First-principles data

Task: estimate the r²SCAN+rVV10 result for rock-salt calcium monoselenide ((001) plane strained biaxially by +1%).
Answer: volume 26.4 Å³/atom